| crystal | space group | system | method | remark | result |
|---|---|---|---|---|---|
| hexagonal MoBaO3 | P63/mmc, hexagonal | neutral vacant Ba site (site 1 of 2), 40-site supercell, all Δμ = 0 relative to the elemental phases | PBEsol | - | defect formation enthalpy ΔH_f 4.51 eV |
| orthorhombic Si2CN4 | Aea2, orthorhombic | Sn replacing C, on 1 of 4 sublattice sites | HSE06 | - | calculated largest energy gap near the Fermi level 3.283 eV; calculated E_LUMO − E_HOMO 3.283 eV |
| orthorhombic Al2Au2YSr | Pmn21, orthorhombic | - | HSE06 | doubtful: it includes the strain energy of another functional's geometry | formation energy per atom -0.70 eV/atom |
| orthorhombic Ru4TiGe3 | Pmmm, orthorhombic | - | r2SCAN | - | Debye characteristic temperature from elastic data 412.9 K |
| Sn2Ge2Se3Te | Pm | Bi substituting for Te (3-fold site), 1 in 4 | r²SCAN+rVV10 | - | lattice parameter a 9.211 Å; cell length b 4.037 Å; length of lattice vector c 11.41 Å; average distance from the dopant site to its 3 nearest neighbors 2.814 Å; ΔV/V (per-atom volumes) -0.675 % |
| SnPb2S3 | - | (100)-oriented film, film thickness ~8 Å, {110}-oriented with respect to the parent cubic axes, Zn in place of the outermost Pb | r²SCAN+rVV10 | - | EA 4.22 eV |
| tetragonal Ge2SiN4 | I-42d, tetragonal | Al replacing Ge, 25% Al doping | PBEsol | - | net μ_spin per cell 1 Bohr magnetons; maximum atom-resolved spin moment 0.100 Bohr magnetons |
| MnYGe | - | (001)-oriented film, ~14 Å thick, indexed on the ordered crystal's axes | HISS | - | total magnetic moment per atom 1.24 μB/atom |
| orthorhombic Al3GaZn4La2 | C222, orthorhombic | Y replacing La, on 1 of 6 sublattice sites | r2SCAN | - | lattice parameter a 6.045 Å; cell length b 6.081 Å; length of lattice vector c 10.64 Å; average distance from the dopant site to its 16 nearest neighbors 3.326 Å; ΔV/V (per-atom volumes) -1.363 % |
| tetragonal Al2Co4NbTi | P-4m2, tetragonal | Ta replacing Ti, on 1 of 4 sublattice sites | r2SCAN | - | lattice parameter a 3.551 Å; length of lattice vector c 8.035 Å; average distance from the dopant site to its 12 nearest neighbors 2.626 Å; ΔV/V (per-atom volumes) 0.613 % |
| orthorhombic AgRbH2Br4(100) surface | I222, orthorhombic | t_film = 9.2 Å | PBEsol | - | VBM depth below vacuum 5.61 eV |
| orthorhombic MnLi2Br4 | Cmmm, orthorhombic | Cl replacing Br (5-fold site), on 1 of 16 sublattice sites | r2SCAN | - | lattice parameter a 7.740 Å; cell length b 11.04 Å; length of lattice vector c 3.857 Å; average distance from the dopant site to its 5 nearest neighbors 2.631 Å; ΔV/V (per-atom volumes) -1.121 % |
| MgAgBi | F-43m | (110) surface, 21.1 Å film | HSEsol | - | work function φ 4.20 eV |
| orthorhombic LaCaSi2 | Cmcm, orthorhombic | - | BLYP | doubtful: it includes the strain energy of another functional's geometry | formation energy per atom -0.57 eV/atom |
| Ni5Sn | Cmmm | (100) surface, 7.3 Å film | MACE-MPA-0 (machine-learned potential) | - | γ_surf 2.14 J/m² |
| monoclinic ordered GaP0.25Sb0.75 | Cm, monoclinic | - | PBEsol | - | cell volume per atom 26.4 Å³/atom |